{"compound": "BaMnS2", "space_group": "Cmcm, orthorhombic", "method": "r2SCAN+rVV10", "∂E_g/∂p [meV/GPa]": -73.7, "computed volume deformation potential of the band gap a_V [eV]": 3.71, "computed volume deformation potential of the minimum direct band gap [eV]": 3.71, "volume scaling exponent of the magnetic moment": 0.22, "K [GPa]": 50.4}
{"compound": "CsHgAsSe3", "space_group": "P21/c, monoclinic", "method": "r2SCAN+rVV10", "∂E_g/∂p [meV/GPa]": -131, "computed volume deformation potential of the band gap a_V [eV]": 2.10, "computed volume deformation potential of the minimum direct band gap [eV]": 0.14, "K [GPa]": 16.0}
{"compound": "Sr5Si2N6", "space_group": "C2/c, monoclinic", "method": "r2SCAN", "∂E_g/∂p [meV/GPa]": 43.7, "computed volume deformation potential of the band gap a_V [eV]": -3.83, "computed volume deformation potential of the minimum direct band gap [eV]": -4.51, "K [GPa]": 87.6}
{"compound": "Mg4Nb2O9", "space_group": "P-3c1", "method": "r2SCAN", "∂E_g/∂p [meV/GPa]": 5.2, "computed volume deformation potential of the band gap a_V [eV]": -0.84, "computed volume deformation potential of the minimum direct band gap [eV]": -0.84, "K [GPa]": 160}
{"compound": "DyNi(SO4)(OH)3", "space_group": "Pnma", "method": "r2SCAN+U", "remark": "4f levels left out; 4f moments left out", "∂E_g/∂p [meV/GPa]": -26.5, "computed volume deformation potential of the band gap a_V [eV]": 2.19, "computed volume deformation potential of the minimum direct band gap [eV]": 2.12, "volume scaling exponent of the magnetic moment": 0.01, "K [GPa]": 82.5}
{"compound": "calcium hydrogen difluoride", "space_group": "Fddd, orthorhombic", "method": "r2SCAN", "∂E_g/∂p [meV/GPa]": 90.8, "computed volume deformation potential of the band gap a_V [eV]": -5.15, "computed volume deformation potential of the minimum direct band gap [eV]": -5.15, "K [GPa]": 56.7}
{"compound": "Ba2S3", "space_group": "I41md, tetragonal", "method": "r2SCAN+rVV10", "∂E_g/∂p [meV/GPa]": -21.9, "computed volume deformation potential of the band gap a_V [eV]": 0.83, "computed volume deformation potential of the minimum direct band gap [eV]": 0.85, "K [GPa]": 38.0}
{"compound": "GdCoH6", "space_group": "R-3m, rhombohedral", "method": "r2SCAN", "∂E_g/∂p [meV/GPa]": -13.7, "computed volume deformation potential of the band gap a_V [eV]": 1.15, "volume scaling exponent of the magnetic moment": 0.01, "K [GPa]": 83.9}
{"compound": "erbium oxysulfide", "space_group": "P-3m1, trigonal", "method": "r2SCAN", "remark": "4f levels left out", "∂E_g/∂p [meV/GPa]": 17.1, "computed volume deformation potential of the band gap a_V [eV]": -2.34, "computed volume deformation potential of the minimum direct band gap [eV]": -3.42, "K [GPa]": 137}
{"compound": "copper bismuth oxide", "space_group": "I4/mmm, tetragonal", "method": "r2SCAN", "∂E_g/∂p [meV/GPa]": 2.3, "computed volume deformation potential of the band gap a_V [eV]": -0.34, "volume scaling exponent of the magnetic moment": 0.16, "K [GPa]": 145}
{"compound": "C22H4F8O2", "space_group": "P-1, triclinic", "method": "r2SCAN+rVV10", "∂E_g/∂p [meV/GPa]": -106, "computed volume deformation potential of the band gap a_V [eV]": 1.70, "computed volume deformation potential of the minimum direct band gap [eV]": 1.48, "K [GPa]": 16.0}
{"compound": "Ag2SiSe3", "space_group": "Cmc21, orthorhombic", "method": "r2SCAN+rVV10", "∂E_g/∂p [meV/GPa]": 3.3, "computed volume deformation potential of the band gap a_V [eV]": -0.14, "computed volume deformation potential of the minimum direct band gap [eV]": -1.93, "K [GPa]": 43.6}